Formula, Space group, Method, Result
Rb2SO2F4, I4/mmm, GGA-PBEsol, lowest q = 0 optical phonon frequency ν_opt (minus sign if imaginary) 72.98 cm^-1; ⟨ε∞⟩ 2.185; orientationally averaged refractive index in the long-wavelength limit 1.478; Δn (ne − no) 0.004
ordered PbSn0.5Ge0.5P2, I-4, HSE, lowest q = 0 optical phonon frequency ν_opt (minus sign if imaginary) 40.64 cm^-1
Na2CaMgAs2, P-4m2, GGA-PBEsol, lowest q = 0 optical phonon frequency ν_opt (minus sign if imaginary) 30.77 cm^-1
ScPdCuSn, F-43m, BLYP, lowest q = 0 optical phonon frequency ν_opt (minus sign if imaginary) 80.43 cm^-1